We ran PBE on a NbMn(010) slab in Cmmm, #65 (4.5 Å slab) and found that its computed bandgap is 0.00 eV. When a sheet of MoPBr in R3m (2 layers) is calculated with PBE+D3(BJ), the computed bandgap is 0.00 eV. We ran HSE06@PBE on the (11-20) surface of BeZnSe2 in P3m1 (3.9 Å film) and found that its computed bandgap is 4.25 eV. We ran HSE06 on InGaSe2 in P-3m1 and found that its computed bandgap is 1.24 eV.